crystal  symmetry  system  method  remark  result
C  Fd-3m  Ag on C's site, net spin 1 μB at charge +2 and 2 μB at charge +1  r2SCAN  the spin is unsure; this method missed its lab check  trap level Et − Ev (2+/1+) 0.09 eV; trap depth Ec − Et (2+/1+) 4.27 eV
GaN  -  tantalum in an interstitial position, N↑ − N↓ equivalent to 0 μB at q = +3 and 1 μB at q = +2  HSE06  the same atoms are lower as another defect  trap level Et − Ev (3+/2+) 2.22 eV; trap depth Ec − Et (3+/2+) 1.00 eV
CdTe  -  defect pair of a cadmium vacancy defect and sodium at the cadmium position, charge-state-specific ground-state geometry  DD-r2SCAN  the pair may not be bound; not checked against measurements  trap level Et − Ev (1-/3-) 1.16 eV; pressure derivative of the (-1/-3) level position above the valence-band maximum -4 meV/GPa; pressure dependence of the (-1/-3) level depth below EC, d(EC − ET)/dP 88 meV/GPa
an extra Cd atom in amorphous Si3N4  -  mean over cells' lowest sites  HSE06 on r2SCAN geometries  not checked against measurements; a learned potential made the glass; the guest binds to a flaw of the glass in some cells  trap level Et − Ev (2+/0) 1.92 eV
Si  -  defect pair of a substitutional indium impurity and a substitutional gallium impurity, N↑ − N↓ equivalent to 1 μB at q = -1 and 0 μB at q = -2  HSE06  the pair isn't bound at some charges  trap level Et − Ev (1-/2-) 1.10 eV; trap depth Ec − Et (1-/2-) 0.04 eV
3C-CSi  -  scandium at the silicon position, N↑ − N↓ equivalent to 0 μB at q = +1 and 1 μB at q = 0  DD-r2SCAN  the spin is unsure; may be a broken-symmetry spin state  trap level Et − Ev (1+/0) 0.21 eV; trap depth Ec − Et (1+/0) 2.39 eV
BN  F-43m, No. 216  defect pair of carbon at the boron position and beryllium at the boron position, charge-state-specific ground-state geometry  r2SCAN  the pair may not be bound; one charge would lose its carrier to a band; not checked against measurements  trap level Et − Ev (0/2-) 5.04 eV; pressure derivative of the (0/-2) level position above the valence-band maximum 17 meV/GPa; pressure dependence of the (0/-2) level depth below EC, d(EC − ET)/dP -14 meV/GPa
monoclinic HfO2  -  oxygen–hafnium divacancy, 3-fold Hf-coordinated O site, mean distance 2.08 Å, total magnetic moment 0 μB for q = -2 and 1 μB for q = -3, metastable configuration for q = -2  r2SCAN  this method missed its lab check  trap level Et − Ev (2-/3-) 4.14 eV; trap depth Ec − Et (2-/3-) 0.44 eV